DFT results

potassium aluminum molybdate [P$\bar{3}$m1, No. 164] by PET-OMat-S (machine-learned potential) => volume 16.6 Å³ per atom
Y$_{2}$ScGaN$_{4}$ [R3m, No. 160], Sr at the Y position (SrY) (site 2 of 2), 1/8 substitution by DFT (PBEsol) => lattice constant a 3.301 Å, lattice constant c 31.61 Å, mean distance from the doped site to its 6 nearest neighbours 2.480 Å, change in volume per atom 1.374 %
tungsten mononitride [P6$_{3}$mc, No. 186] by WC => density of states within about 0.4 eV of the Fermi level 0.655 states/eV per atom
LuSc7Te [P-6] by r2SCAN meta-GGA => volume 24.9 Å³ per atom
Pb$_{5}$SnO$_{6}$ [Pm, No. 6] by DFT-LDA => calculated smallest direct gap 1.466 eV
HfTiS$_{4}$ [Pc, No. 7], neutral S vacancy (VS) (site 4 of 4), pure-element reservoirs, 24-atom supercell by MACE-MPA-0+D3(BJ) (machine-learned potential) => defect formation energy 2.21 eV
α-quartz germanium dioxide [P3$_{2}$21, No. 154], (0001) surface plane, t$_{film}$ = 7.5 Å by DFT-LDA => electron affinity 5.61 eV
Al$_{4}$As$_{2}$PSb [Pm, No. 6] by PET-OMAD-S (machine-learned potential) => bulk modulus 65 GPa
α-cristobalite silica [P4$_{1}$2$_{1}$2, No. 92], Sb at the Si position (SbSi), 12.5% Sb-doped by DFT (PBEsol) => net spin moment of the cell 1 μB, largest spin moment on one atom 0.212 μB
W$_{2}$Mo [I4/mmm, No. 139] by PET-OMat-S (machine-learned potential) => energy of formation -0.01 eV per atom
KB3H3 [Fm-3m] by DFT (PBEsol) => mean electronic relative permittivity 2.954, long-wavelength refractive index (mean over directions) 1.719, birefringence (extraordinary less ordinary index) 0.000
SnGeSe$_{4}$, free-standing 2D crystal by DFT (PBE) => ionization potential 5.85 eV